Cu2ZrO5 (Fdd2); r²SCAN; volume 11.2 Å³/atom
Be2SiON2 (Pmc21); r²SCAN; volume 7.9 Å³/atom
Li2MgCdHfO5 (C2); r²SCAN; volume 10.6 Å³/atom
orthorhombic aluminum germanide (Al2Ge) (Imma); r²SCAN; volume 18.6 Å³/atom
monoclinic tin molybdenum oxide (Sn2MoO7) (P21/c); r2SCAN+rVV10; volume 12.0 Å³/atom
NaAlPo2 (I-42d); r²SCAN; volume 37.0 Å³/atom
tetragonal samarium scandium iron silicide (SmScFe2Si2) (P4/nmm); r²SCAN; volume 17.5 Å³/atom
trigonal Hf2Ta2B2C3 (P-3m1); r²SCAN; volume 11.0 Å³/atom